Calculated properties

## Fe3Sn2 [R-3m], -3% biaxial strain in the (0001) plane
PBEsol results
relative change in the (0001) interplanar spacing: 1.692 %

## YNi$_4$B [P6/mmm, hexagonal], biaxially strained by -0.5% in the (0001) plane
r²SCAN results
relative change in the (0001) interplanar spacing: 0.363 %

## Hf$_3$Zr$_2$VN$_6$ [P3m1, trigonal], biaxially strained by +2% in the (0001) plane
r²SCAN results
relative change in the (0001) interplanar spacing: -0.945 %

## Fe4NiGa2 [R-3m], -0.75% biaxial strain in the (0001) plane
PBEsol results
relative change in the (0001) interplanar spacing: 0.457 %

## Sc$_2$In$_3$AlN$_6$ [P3m1, trigonal], biaxially strained by +1.2% in the (0001) plane
HSE06 results
relative change in the (0001) interplanar spacing: -0.542 %

## GeC (germanium carbide) [P3m1, trigonal], biaxially strained by -2% in the (0001) plane
r2SCAN+rVV10 results
relative change in the (0001) interplanar spacing: 0.325 %

## Al6GaP4As3 [R3m], -0.8% biaxial strain in the (0001) plane
HSE06 results
relative change in the (0001) interplanar spacing: 0.412 %

## Ca$_3$PdGa$_3$Ge$_2$ [P-62m, hexagonal], biaxially strained by +1% in the (0001) plane
r²SCAN results
relative change in the (0001) interplanar spacing: -0.582 %